We ran r²SCAN+D3(BJ) on trigonal Ti4S2Se5Te (P3m1) and found that its density is 4.949 g/cm³, its mean distance to the nearest neighbour is 2.519 Å, its lattice constant a is 3.524 Å, its lattice constant c is 24.27 Å and its mean distance from the Ti site to its 6 nearest neighbours is 2.542 Å.